When an In atom (bonded to 3 Cl, and to Ru of the surface) of intact adsorbed InCl3 on Ru(0001), with a full layer of H in fcc hollows (coverage 0.99 per nm²) is calculated with RPBE ΔSCF on r2SCAN+rVV10 geometries (remark: not checked against measurements), the E_B(In 3d5/2) + Φ(adsorbate-free surface) − E_B(In 3d5/2 of In bonded to 3 Cl in gas-phase InCl₃) is -4.17 eV. When an In atom (bonded to 3 C, and to O of the surface) of intact adsorbed InMe3 on bare monoclinic-phase ZrO₂ (1̄11) substrate (adsorbed at an areal density of 0.75/nm²) is calculated with PBEsol ΔSCF on r2SCAN+rVV10 geometries (remark: not checked against measurements), the indium 3d5/2 core-electron binding energy relative to that of In bonded to 3 C in an isolated In(CH₃)₃ molecule is -1.70 eV. We ran RPBE ΔSCF on r2SCAN+rVV10 geometries on an In atom (bonded to Cl, and to Si of the surface) of intact adsorbed InCl3 on bare Pnma-NiSi(010) (shortest cell edge along b) (adsorbed at an areal density of 0.89/nm²) (remark: not checked against measurements; the thin slab distorts; the surface is metastable, as it has a lower form; partly dissociated, with a bond stretched by over 18%; at best metastable, as a reacted form is lower) and found that its E_B(In 3d5/2) + Φ(adsorbate-free surface) − E_B(In 3d5/2 of In bonded to 3 Cl in gas-phase InCl₃) is -4.18 eV. When an In atom (in C2H6In; bonded to 2 C, and to As of the surface) of the adsorbed product of the step InMe3 → InMe2* + Me* on InAs(110) (clean surface) (adsorbed at an areal density of 0.64/nm²) is calculated with PBEsol ΔSCF on r2SCAN+rVV10 geometries (remark: its lab check passed, but had no case like this; the product may have lower forms), the In 3d5/2 relative binding energy (substrate line set to zero) is 0.57 eV. We ran HSE06 ΔSCF on r2SCAN+rVV10 geometries on an In atom (in C2H6In; bonded to 2 C, and to 2 N of the surface) of the adsorbed product of the step N-H* + InMe3 → N-InMe2* + CH4 on Si(100)-(2×1), with one NH2 and one H on each dimer, and every NH2 on the same side of the row (coverage 0.85 per nm²) (remark: not checked against measurements; the product may have lower forms) and found that its indium 3d5/2 core-electron binding energy relative to that of In bonded to 3 C in an isolated In(CH₃)₃ molecule is -2.06 eV. We ran r2SCAN ΔSCF on r2SCAN+rVV10 geometries on a surface In atom (bonded to 3 As, and to F of the adsorbate; 0.4 Å below the adsorbate-free surface's top heavy atom) beside reacted NF3 (split into F2N (on As) and F (on Ga and In)) on In₀.₅Ga₀.₅As(110) (clean surface) (adsorbed at an areal density of 0.69/nm²) (remark: its lab check passed, but had no case like this; the alloy is an ordered stand-in; other products may be lower) and found that its In 3d5/2 relative binding energy (substrate line set to zero) is 0.33 eV, its In 3d5/2 core-level shift excluding final-state screening, relative to the same line of the substrate is 0.04 eV and its final-state contribution to the In 3d5/2 core-level shift relative to the substrate peak is 0.29 eV. When a surface In atom (bonded to 5 O, and to N of the adsorbate; 1.1 Å below the adsorbate-free surface's top heavy atom; one of 2 alike) beside the adsorbed product of the step O-H* + Sn(NMe2)4 → O-Sn(NMe2)3* + HNMe2 on hydroxylated bixbyite In₂O₃(111) surface with 3.4 bridging OH groups per nm² (adsorbed at an areal density of 0.56/nm²) is calculated with HSE06 ΔSCF on r2SCAN+rVV10 geometries (remark: its lab check passed, but had no case like this; the product may have lower forms), the In 3d5/2 relative binding energy (substrate line set to zero) is -0.08 eV.